When an inhibitor layer of aniline (bound by aniline → C6H6N* + ½ H2) on clean W(110) (surface cell area 1.48 nm²) is calculated with RPBE//r²SCAN+rVV10 (remark: r2SCAN+rVV10 missed its lab check on layers' densities and losses), the reaction energy per additional molecule on increasing the coverage from 0 to 0.7 nm⁻² is -0.99 eV. We ran transition-state theory on r²SCAN+rVV10 on tricarbonyl(trimethylenemethane)ruthenium adsorbed on a full inhibitor layer of butyltrihydroxysilane (bound by Si(nBu)(OH)3 → SiC4H11O3* + ½ H2; 5.1 per nm²), less one molecule per cell, on bare Ru(0001) (1.57 nm² cell, gas at 10 Pa) (remark: not checked against measurements; the reference layer relaxed to a lower form; with estimated vibrations) and found that its lg θ_eq for molecular adsorption at 250 °C, with no reactions considered is -9.1. We ran transition-state theory on optB88-vdW//r²SCAN+rVV10 on the reaction O-[C3H9Si]* + SiH2I2 → O-SiH2I* + [C3H9Si]I at a full inhibitor layer of (dimethylamino)trimethylsilane (bound by SiMe3(NMe2) + H* → SiC3H9* + C2H7N; 2.8 per nm²), less one molecule per cell, on a-SiO₂ with an OH site density of 4.1 sites/nm² (10 Pa gas pressure, 1.45 nm² cell) (remark: not checked against measurements; one patch of a glass that a learned potential made; the slab has a lower form; with estimated vibrations) and found that its log10 of the site-normalized net reaction rate in s⁻¹ at 250 °C, with competing channels neglected is -17.3, its log10 of the site-normalized net reaction rate in s⁻¹ at 400 °C, with competing channels neglected is -13.7 and its log10 of the site-normalized net reaction rate in s⁻¹ at 550 °C, with competing channels neglected is -11.3. We ran transition-state theory on ωB97M-V//r²SCAN+rVV10 on the reaction Cl* + MoO2Cl2 → MoO2Cl3* (bound by one of its O in the place of that Cl) on chlorinated (-111) face of monoclinic-phase HfO₂ with 2.3 singly coordinated and 6.9 bridging Cl ligands per nm² (10 Pa gas pressure, 1.31 nm² cell) (remark: r2SCAN+rVV10 missed its lab check on sticking probabilities; includes the strain of a crowded layer) and found that its Arrhenius E_a of the reaction from the adsorbed state at 250 °C is 0.65 eV, its log10 of the surface reaction rate constant relative to the adsorbed state, k in s⁻¹, T = 250 °C is 5.2, its common logarithm of the rate coefficient for the reverse process (per second) at 250 °C is 7.9 and its log10(r_fwd / s⁻¹) per site at 250 °C, reverse reaction neglected is -3.2.